First-principles data

formula; space group; case; theory; calculated E_g^dir [eV]
Ti4PdPt3Sn4; P-43m; on the lattice of Ti4PdPt3Ge4; DFT (LDA); 0.887
TiSiC2; P63mc; +3% biaxial strain in the (0001) plane, other dimensions held; mBJ; 1.346